Calculated properties

a mean-field microkinetic model on optB88-vdW//rev-vdW-DF2 (worse than guessing on published processes) gives thermal ALD of Rh on Rh(111) from Rh(hfac)(CO)2, then HI, then H2 (doses: 10 Pa for 2 s then 100 Pa for 10 s then 100 Pa for 10 s, with 5 s purges, hfac: hexafluoroacetylacetonate) (remark: this model missed its lab check; the model has no sink for the precursor's carbon, so any that stays limits growth; self-limited growth) a net Rh growth per cycle at 200 °C of 1.6 atoms/nm².